{"compound": "Mo3Pt2N", "space_group": "P4_132", "method": "r²SCAN", "average volume per atom [A^3/atom]": 13.4}
{"compound": "Zr4AgIn3", "space_group": "I4/mmm", "method": "r²SCAN", "remark": "the magnetic order is undecided", "total magnetic moment per atom [Bohr magnetons per atom]": 0.03}
{"compound": "CaCo3V4O12", "space_group": "Im-3", "method": "r²SCAN", "remark": "the magnetic order is undecided", "total magnetic moment per atom [Bohr magnetons per atom]": 0.35}
{"compound": "rutile RhO2", "method": "r²SCAN", "density [g/cm³]": 7.18, "energy relative to competing phases [meV atom⁻¹]": -211, "atomisation energy per atom [eV atom⁻¹]": 4.65, "total DOS at the Fermi energy [per eV per atom]": 0.43, "measured": "density = 7.2 g/cm³"}